Task: estimate the RPBE on r2SCAN geometries result for Ru(W) in W2C (P-31m, No. 162) (remark: not checked against measurements).
Answer: dissolution energy of Ru with elemental bulk Ru and W as reference states 0.57 eV

Q: What does rev-vdW-DF2 on r2SCAN+rVV10 geometries give for one H2 molecule in amorphous hydrogenated carbon (a-C:H) containing 36 at.% hydrogen (C96H54 model) (at the minimum-energy site of one simulation cell, centre 2.58 Å from the closest atom of the guest-free glass, closest contact H···H = 2.43 Å) (remark: not checked against measurements; the glass is a bond-switching model)?
A: The solution energy (relative to the free gas, negative if bound) is -0.17 eV.

Task: estimate the RPBE on r2SCAN geometries result for Mg on Ni's site in NiSi (Pnma) (rich limits set by the pure elements or spontaneous vacancies, ignoring other compounds) (remark: not checked against measurements).
Answer: heat of solution of bulk magnesium at the Ni-rich limit 2.59 eV and heat of solution of bulk magnesium at the Si-rich limit 1.67 eV

Q: What does PBE0-D3(BJ) on r2SCAN+rVV10 geometries give for one N2 molecule in 7 at.% F-doped silica glass (SiOF) modeled as Si36F8O68 (guest in the most stable position of one cell, its centre 2.98 Å from the nearest atom of the empty glass, nearest guest–host pair N–F at 3.07 Å) (remark: not checked against measurements; the glass is a bond-switching model)?
A: The solution energy (relative to the free gas, negative if bound) is -0.24 eV.

Q: What does RPBE on r2SCAN geometries give for Ag(Al) in NiAl (Pm-3m, No. 221) (remark: not checked against measurements)?
A: The dissolution energy of Ag with elemental bulk Ag and Al as reference states is 1.74 eV.

Task: estimate the rev-vdW-DF2 on r2SCAN+rVV10 geometries result for one NH3 molecule in amorphous SiO2 of ordinary density, built by bond switching (at one cell's lowest site, centred 2.31 Å from the nearest atom of the undisturbed glass, closest contact N to Si 2.05 Å) (remark: not checked against measurements; the glass is a bond-switching model).
Answer: solution energy (relative to the free gas, negative if bound) -0.61 eV

Task: estimate the PBE0-D3(BJ) on r2SCAN+rVV10 geometries result for one He atom in hydrogenated amorphous silicon carbonitride (SiCN:H) with 21% H (modelled as Si46N32C26H28) (at one cell's lowest site, centred 2.37 Å from the nearest atom of the undisturbed glass, closest contact He to H 2.39 Å) (remark: not checked against measurements; the glass is a bond-switching model).
Answer: solution energy (relative to the free gas, negative if bound) -0.02 eV

Task: estimate the PBEsol on r2SCAN geometries result for Cu(N) in VN (P-6m2, No. 187) (chemical-potential range limited by precipitation of the pure elements or by vacancies forming spontaneously, without other compounds as competing phases) (remark: not checked against measurements).
Answer: heat of solution of bulk copper at the V-rich limit 6.11 eV and heat of solution of bulk copper at the N-rich limit 8.86 eV

Q: What does PBEsol on rescaled r2SCAN geometries give for the V_Ti–O complex in TiSi2 (Fddd, No. 70) (vacancy creation plus O insertion beside 2 Si, H2O dissociating to supply O and give off H2, removed Ti at the pure element's chemical potential) (remark: not checked against measurements)?
A: The solution energy without ZPE correction is 4.25 eV and the dissolution energy with r2SCAN zero-point correction is 4.03 eV.

Task: estimate the r²SCAN result for an extra Ca atom in organosilicate low-k glass (SiCOH) with one methyl group bonded to each Si (charge state 0, ground-state site in each structural model, averaged over models) (remark: not checked against measurements; the glass is a bond-switching model).
Answer: E_sol (ref. bulk Ca) 0.00 eV and E_sol vs. isolated Ca atom -2.10 eV

Task: estimate the r2SCAN+rVV10 on r2SCAN geometries result for an added Mo atom in a-Si4O5N2 (charge state +1, E_F at midgap, averaged over the lowest-energy site of each cell) (remark: not checked against measurements; a learned potential made the glass).
Answer: E_sol (ref. bulk Mo) 3.45 eV and E_sol vs. isolated Mo atom -2.53 eV

Task: estimate the r2SCAN+rVV10 on r2SCAN geometries result for an extra La atom in amorphous LaAlO3 (charge +2, Fermi level at mid-gap, mean over cells' lowest sites) (remark: not checked against measurements; a learned potential made the glass; charge or spin leaves the guest in some cells).
Answer: E_sol (ref. bulk La) -3.23 eV and E_sol vs. isolated La atom -7.44 eV